Simulation summary

vdW-DF2 gives rhombohedral Au-Sn-Bi compound AuSnBi in #146 a density of states within about 0.4 eV of the Fermi level of 0.494 states/eV per atom.
DFT-HSE06 predicts that the (010) face of monoclinic B3NPAs in #8 (8.9 Å film) has an electron affinity of 4.0 eV.
DFT-PBEsol predicts that the (010) face of monoclinic Ni-Cu-Al compound NiCu2Al2 in #8 (3.5 Å film) has a surface energy of 1.8 J/m2.
DFT-HSE06 gives monoclinic La2C2O in #15 a density of states within about 0.2 eV of the Fermi level of 0.252 states/eV per atom.
DFT-HSE06 gives HfNi2Si2 in I4/mmm a density of states within about 0.4 eV of the Fermi level of 0.362 states/eV per atom.
r2SCAN+rVV10 gives Cu on the Pb site (Cu_Pb) in rhombohedral BaPb2C2O6F2 in #166 (1 in 8) (remark: doubtful: it includes the strain energy of another functional's geometry) a substitution energy of 3.0 eV.
DFT-PBEsol predicts that a neutral Mo vacancy (site 4 of 4) in Mo15Co in Pm-3m (32-atom cell) has a density of states within about 0.4 eV of the Fermi level of 0.782 states/eV per atom, a spin polarisation near the Fermi level of -0.17 %, a net spin moment of the cell of 3.238 μB and a largest spin moment on one atom of 1.425 μB.
WC predicts that tetragonal Ta-W compound Ta7W in #115 has a density of states within about 0.4 eV of the Fermi level of 1.072 states/eV per atom.
DFT-PBEsol gives the (001) surface of PtCu in I41/amd (3.8 Å film) a surface energy of 2.2 J/m2.
DFT-HSE06 predicts that Ir3ZnGa2 in P4/mmm has a density of states within about 0.2 eV of the Fermi level of 0.152 states/eV per atom.
DFT-r2SCAN gives the (11-20) surface of YZrHCl in R3m (7.0 Å film) a theoretical band gap of 0.2 eV.
r2SCAN+D3(BJ) predicts that Sc on the Ba site (Sc_Ba) (10-fold site) in orthorhombic Ba2CdS3 (barium cadmium sulfide) in #62 (1 in 16) has a substitution energy of 2.7 eV.
DFT-HSE06 predicts that the (110) face of orthorhombic silicon disulfide (SiS2) in #33 (13.9 Å film) has a theoretical smallest direct gap of 2.103 eV.
PET-MAD-S 1.6 (machine-learned potential) predicts that tetragonal TaTiV2Si2 (tantalum titanium vanadium silicide) in #99 has an energy of mixing from TaVSi and TiVSi in the P4/nmm structure of -4.353 meV/atom.
r2SCAN+SOC predicts that cubic V7Ge (vanadium germanide) in #200 has a density of states within about 0.4 eV of the Fermi level of 0.979 states/eV per atom.
HISS gives the (110) face of tetragonal Ca4ZnO5 (calcium zinc oxide) in #79 (10.4 Å film) an electron affinity of 0.9 eV.
DFT-HSE06 predicts that La on the Sr site (La_Sr) in tetragonal Sr-Mg-Pt-Zn compound SrMgPt2Zn in #119 (1 in 5) has a substitution energy of -0.8 eV.
DFT-PBEsol predicts that neutral H at an interstitial site (H_i) in tetragonal Ir-Co compound IrCo4 in #139 (25-atom cell, Co-rich) has a formation energy of 0.0 eV.
DSH gives P substituting for S (next to 3 Sn) in HfSn3S6Se2 in C2/m (1 in 12) a theoretical widest gap near the Fermi level of 0.911 eV, a theoretical gap between filled and empty levels of 0.911 eV, a net spin moment of the cell of 1 μB and a largest spin moment on one atom of 0.464 μB.
DFT-PBEsol predicts that a neutral Ga vacancy defect (v_Ga) in orthorhombic ordered In0.6Ga0.4N in #44 (30-atom cell) has a net spin moment of the cell of 2.984 μB and a largest spin moment on one atom of 0.545 μB.
EAM (force field) gives the (100) face of tetragonal Pt-Pd compound PtPd3 in #139 (7.8 Å film) a surface energy of 1.8 J/m2.
MACE-MPA-0 (machine-learned potential) predicts that the (100) face of orthorhombic ordered Ga0.8Al0.2As in #44 (6.0 Å film) has a surface energy of 0.6 J/m2.
DFT-r2SCAN predicts that a neutral Ga vacancy defect (v_Ga) in tetragonal Mn-Fe-Ga compound Mn2FeGa in #123 (32-atom cell) (remark: doubtful: it relaxed to a cell whose proportions differ from the given one's by over 8%) has a density of states within about 0.4 eV of the Fermi level of 0.585 states/eV per atom, a spin polarisation near the Fermi level of -53.37 %, a net spin moment of the cell of 76.01 μB and a largest spin moment on one atom of 3.643 μB.
PBEsol+D3 predicts that Ag on the Pb site (Ag_Pb) in alpha-lead(II) oxide (6.25% Ag) has a net spin moment of the cell of 0.999 μB and a largest spin moment on one atom of 0.376 μB.
DFT-HSE06 predicts that the (110) face of tetragonal Pt-Pd-Zn compound Pt4Pd5Zn4 in #87 (13.7 Å film) (remark: doubtful: it includes the strain energy of another functional's geometry) has a surface energy of 1.8 J/m2.
DFT-r2SCAN gives the (001) surface of LiUN2 in I41/amd (11.0 Å film) a largest spin moment on one atom of 1.096 μB.
DFT-HSE06 gives Si on the Bi site (Si_Bi) in tetragonal Mg-In-Bi compound Mg2InBi in #123 (1 in 8) a density of states within about 0.4 eV of the Fermi level of 0.330 states/eV per atom.
DFT-HSE06 gives the (100) face of monoclinic Sn5Se5S in #12 (18.3 Å film) (remark: doubtful: it includes the strain energy of another functional's geometry) a surface energy of 0.4 J/m2.
DFT-PBEsol predicts that Co on the Ni site (Co_Ni) (site 1 of 4) in monoclinic ordered TiNiGe0.75Si1.25 in #6 (1 in 8) has a substitution energy of 0.0 eV.
DFT-PBEsol gives Sn on the Al site (Sn_Al) in tetragonal Zr-Nb-Al compound ZrNb2Al in #123 (1 in 8) a substitution energy of -0.2 eV.
r2SCAN+SOC predicts that monoclinic MgCu2SiSe3Te in #8 has a theoretical band gap of 1.1 eV.
DFT-PBEsol predicts that Sb on the Sn site (Sb_Sn) in orthorhombic ordered Si0.5Ge0.25Sn0.25 in #44 (1 in 8) has a density of states within about 0.4 eV of the Fermi level of 0.190 states/eV per atom.